{"compound": "zinc-blende copper(I) chloride", "space_group": "F-43m, #216", "method": "r²SCANh", "highest zone-center phonon frequency with LO-TO splitting [1/cm]": 200, "zone-centre longitudinal optic mode frequency [1/cm]": 200, "measured": "zone-centre LO phonon = 210 cm⁻¹ (zincblende)"}
{"compound": "rock-salt rubidium fluoride", "method": "r²SCAN+D3", "highest zone-center phonon frequency with LO-TO splitting [1/cm]": 278, "zone-centre longitudinal optic mode frequency [1/cm]": 278, "measured": "zone-centre LO phonon = 286 cm⁻¹ (NaCl structure, 80 K, inelastic neutron scattering)"}
{"compound": "Bi2Mo2O9", "space_group": "P2_1/c, #14", "method": "PBE+D3", "remark": "D3 may have made this false", "highest zone-center phonon frequency with LO-TO splitting [1/cm]": 901}
{"compound": "hexagonal magnesium diboride", "method": "optB88-vdW", "remark": "the same as without the splitting, since it is a metal in optB88-vdW", "highest zone-center phonon frequency with LO-TO splitting [1/cm]": 684}
{"compound": "rock-salt SrSe", "space_group": "Fm-3m", "method": "DFT (PBEsol)", "highest zone-center phonon frequency with LO-TO splitting [1/cm]": 199, "zone-centre longitudinal optic mode frequency [1/cm]": 199, "measured": "zone-centre LO phonon = 201 cm⁻¹"}
{"compound": "CdSiP2", "space_group": "I-42d", "method": "BLYP", "highest zone-center phonon frequency with LO-TO splitting [1/cm]": 452}
{"compound": "rock-salt rubidium chloride", "method": "DFT-LDA", "highest zone-center phonon frequency with LO-TO splitting [1/cm]": 183, "zone-centre longitudinal optic mode frequency [1/cm]": 183, "measured": "zone-centre LO phonon = 173 cm⁻¹ (infrared reflectivity oscillator fit)"}
{"compound": "monoclinic GaTe", "space_group": "C2/m", "method": "r²SCAN+rVV10, harmonic", "highest zone-center phonon frequency with LO-TO splitting [1/cm]": 285}
{"compound": "RbClO3", "space_group": "R3m", "method": "HSE06+D3", "highest zone-center phonon frequency with LO-TO splitting [1/cm]": 1076}
{"compound": "pyrophanite (manganese titanate)", "space_group": "R-3, #148", "method": "HSE06+D3", "remark": "D3 may have made this false", "highest zone-center phonon frequency with LO-TO splitting [1/cm]": 780}
{"compound": "delafossite copper gallium oxide", "method": "HSE06 hybrid DFT", "highest zone-center phonon frequency with LO-TO splitting [1/cm]": 764}
{"compound": "wolframite-type magnesium tungstate", "space_group": "P2/c, #13", "method": "PBE+D3", "highest zone-center phonon frequency with LO-TO splitting [1/cm]": 897}
{"compound": "γ-copper(I) bromide", "space_group": "F-43m, #216", "method": "revPBE+D3", "highest zone-center phonon frequency with LO-TO splitting [1/cm]": 169, "zone-centre longitudinal optic mode frequency [1/cm]": 169, "measured": "zone-centre LO phonon = 165 cm⁻¹ (zincblende)"}
{"compound": "carobbiite (potassium fluoride)", "method": "DFT-LDA", "highest zone-center phonon frequency with LO-TO splitting [1/cm]": 339, "zone-centre longitudinal optic mode frequency [1/cm]": 339, "measured": "zone-centre LO phonon = 326 cm⁻¹ (cubic)"}
{"compound": "covellite copper(II) sulfide", "method": "BLYP", "remark": "the same as without the splitting, since it is a metal in BLYP", "highest zone-center phonon frequency with LO-TO splitting [1/cm]": 390}
{"compound": "rubidium hexafluorozirconate", "space_group": "P-3m1, #164", "method": "r²SCAN+D4", "highest zone-center phonon frequency with LO-TO splitting [1/cm]": 585}
{"compound": "tetragonal sodium thioantimonate", "space_group": "P-42_1c, #114", "method": "r²SCAN, harmonic", "highest zone-center phonon frequency with LO-TO splitting [1/cm]": 402}
{"compound": "413 MAX phase AlTi4N3", "method": "r²SCAN+rVV10", "remark": "the same as without the splitting, since it is a metal in r²SCAN+rVV10", "highest zone-center phonon frequency with LO-TO splitting [1/cm]": 620}
{"compound": "zinc aluminate spinel", "method": "revPBE", "highest zone-center phonon frequency with LO-TO splitting [1/cm]": 776}
{"compound": "ZrSnS3", "space_group": "Pnma, #62", "method": "DFT (PBE)", "highest zone-center phonon frequency with LO-TO splitting [1/cm]": 321}
{"compound": "wurtzite ZnO", "space_group": "P63mc", "method": "PBEsol, harmonic, on the crystal relaxed again in that", "highest zone-center phonon frequency with LO-TO splitting [1/cm]": 537, "measured": "zone-centre LO phonon = 581 cm⁻¹ (wurtzite)"}
{"compound": "B1 silver bromide", "method": "DFT (PBE)", "highest zone-center phonon frequency with LO-TO splitting [1/cm]": 115, "zone-centre longitudinal optic mode frequency [1/cm]": 115, "measured": "zone-centre LO phonon = 139 cm⁻¹"}
{"compound": "chalcopyrite CuGaS2", "space_group": "I-42d", "method": "HSE06+D3", "highest zone-center phonon frequency with LO-TO splitting [1/cm]": 415}
{"compound": "rutile manganese(II) fluoride", "method": "r²SCAN+U, with HSE06's ε∞", "highest zone-center phonon frequency with LO-TO splitting [1/cm]": 495}